Simulation summary

Formula  Symmetry  System  Theory  Remark  Total magnetic moment per cell [Bohr magnetons]  Maximum spin magnetic moment on a single atom [Bohr magnetons]
γ-GaSe  R3m  V substituting for Ga (site 2 of 2), 7.14% V  rVV10  -  2.003  1.799
cotunnite-type MnF2  Pnma, No. 62  Li_i⁰ center, 24 atoms per supercell  r2SCAN  not the ground state  39.03  4.497
SiO2  P6_322, No. 182  Nb_Si center, on 1 of 12 sublattice sites  SCAN+rVV10  -  1  0.790
Ba3Tb2O5Cl2  I4/mmm, No. 139  Sr_Tb center, on 1 of 4 sublattice sites  PBEsol  -  19  6.050
CaMg2Ti2O7  Imm2  neutral Ti interstitial, 24-atom cell  r²SCAN+rVV10  doubtful: the moment doesn't fit the electron count, so bands are partly filled on this k-mesh  3.035  0.694
Rb2CrH5  P4/mmm  Ni substituting for Cr, 1 in 4  LDA  not the ground state  10  3.446
lithium uranium oxide Li6UO6  R-3m, No. 166  F_O center, on 1 of 24 sublattice sites  r2SCAN  -  1  0.872
cubic double perovskite Sr2AlNbO6  -  Mn_Nb center, on 1 of 4 sublattice sites  PBEsol  doubtful: the moment doesn't fit the electron count, so bands are partly filled on this k-mesh  2.502  1.921
tantalum sulfide Ta2S  -  Ta-site vanadium (13-fold site) in a sheet, 12.5% V-doped  r²SCAN+D3(BJ)-ATM  doubtful: the moment doesn't fit the electron count, so bands are partly filled on this k-mesh  1.52  1.439
lanthanum cobalt platinum oxide La2CoPtO6  P2_1/c, No. 14  V_La⁰ center, 40 atoms per supercell  r²SCAN+rVV10  -  15  2.823
GaAl6P4As3  Imm2  neutral Ga-on-P antisite (site 2 of 2), 28-atom cell  PBEsol  doubtful  0.498  0.077
NaSrGaF6  P312  O substituting for F, 16.7% O  mTASK  -  1  0.796